Calculated properties

We ran DFT (r2SCAN) on Ag2CuF6 [P2_1/c] and found that its calculated width of the forbidden gap in the insulating spin sub-band is 3.73 eV.
When Ag3Ni2PtO6 [C2/m] is calculated with r2SCAN+U, the calculated width of the forbidden gap in the insulating spin sub-band is 1.97 eV.
When BaAm2S4 [Pnma] is calculated with r2SCAN+rVV10, the calculated width of the forbidden gap in the insulating spin sub-band is 2.74 eV.
When Cs3K2ScF9 [P-3m1] is calculated with DFT (r2SCAN), the calculated width of the forbidden gap in the insulating spin sub-band is 7.67 eV.